amorphous In-Zn-O with In:Zn = 1:2, O atom (bonded to 1 In and 3 Zn; 3.04 Å from the defect) at an O vacancy (charge +2; the missing O was bonded to 1 In and 3 Zn; nearest metals Zn at 2.5 Å, In at 2.8 Å, Zn at 2.9 Å, Zn at 3.0 Å and Zn at 3.1 Å) | LAK on r2SCAN geometries (remark: such values missed their lab check; a learned potential made the glass) | ¹⁷O NMR quadrupolar coupling parameter C_Q: 2.03 MHz
HfZrO4 in Pc, vacancy of O next to a vacancy of O, on the O site with 2 Hf + 1 Zr neighbours at a mean 2.11 Å and the O site with 2 Hf + 2 Zr neighbours at a mean 2.19 Å, net spin 0 μB at charge +2 and 1 μB at charge +1 | DFT-r2SCAN (remark: this method missed its lab check) | ε(2+/+) − E<sub>v</sub>: 3.04 eV | E<sub>c</sub> − ε(2+/+): 1.43 eV
Si(111) with one H bonded to every outermost Si atom, etch step (*Si)SiHF2 + H(g) → *Si• + SiH2F2(g) (H• breaking the last Si-Si back bond), 1.15 nm² slab cell | RPBE//r2SCAN+rVV10 (remark: not checked against measurements) | ΔE<sub>r</sub> from isolated reactants to desorbed products: -1.38 eV | reaction energy with products still adsorbed, relative to the separated reactants: -1.26 eV | reaction energy of the product desorption step: -0.12 eV
an O vacancy with added 2 H near the interface of amorphous ZrO2 on amorphous SiO2, 1.2 Å into the amorphous ZrO2 from interface 1 | DFT-HSE06 (remark: one site in one model; shallow levels aren't counted; the passivant doesn't stay bonded at the defect; the defect moves or rebonds away from this site; a nearby site is lower; a lower state of another sort isn't counted) | lowest-formation-energy charge state with the Fermi level at the valence band edge of amorphous ZrO<sub>2</sub>: 4 e | equilibrium charge state at E<sub>F</sub> = E<sub>C</sub> in a-ZrO<sub>2</sub>: 0.00 e
alpha-BeO, Va<sub>O</sub>–H<sub>i</sub> center, charge -1, Cs symmetry, local vibrational mode: the highest of 3 | DFT-r2SCAN | fraction of the mode's kinetic energy localized on the defect's H atom: 0.97 | tilt of the defect H atom's oscillation direction away from the c-axis: 90 degrees
cyclic C(O)CCCHCHCH adsorbed on the Ir(100) surface | r2SCAN+rVV10//rev-vdW-DF2 (remark: the same calculation in rev-vdW-DF2 missed its lab check) | formation energy w.r.t. H<sub>2</sub>O(g) + CH<sub>4</sub>(g) + H<sub>2</sub>(g): 6.94 eV
(001)-oriented monoclinic HfO<sub>2</sub> on amorphous SiO<sub>2</sub>, Hf atom (bonded to 8 O at 2.05 to 2.60 Å; 3.3 Å from the defect's centre; 1.4 Å into the monoclinic HfO2 from the interface) at an O vacancy with added N (charge +2; spin moment 1 μB; 0.3 Å into the amorphous SiO2 from the interface) in a stack | HSE06 ΔSCF (remark: atoms' shifts narrowly missed their lab check; one small model of the interface; the mean of any spin-split line; includes a wider rearrangement of the stack; atoms move off their sites; the frozen core made Hf's shifts 21% too large in test molecules) | Hf 4f binding energy shift with respect to the average peak position within the monoclinic HfO<sub>2</sub> without the defect: 1.09 eV
a-HfO<sub>2</sub>/a-In<sub>2</sub>O<sub>3</sub> stack, In atom (bonded to 4 O at 2.02 to 2.08 Å; 2.1 Å from the defect's centre; 3.7 Å into the amorphous In2O3 from the interface) at an O vacancy with added 2 H (charge +4; 5.2 Å into the amorphous In2O3 from the interface) in a stack | PBEsol ΔSCF on HSE06 geometries (remark: atoms' shifts narrowly missed their lab check; one small model of the interface; includes a wider rearrangement of the stack; an unsure alignment; the passivant doesn't stay bonded at the defect) | In 3d binding energy shift relative to the average inside the defect-free amorphous In<sub>2</sub>O<sub>3</sub>: 0.28 eV | In 3d initial-state shift with respect to the average binding energy in the interior of the amorphous In<sub>2</sub>O<sub>3</sub> without the defect: 0.28 eV | final-state term in ΔE<sub>B</sub>(In 3d), taking the interior mean of the defect-free amorphous In<sub>2</sub>O<sub>3</sub> as zero: 0.00 eV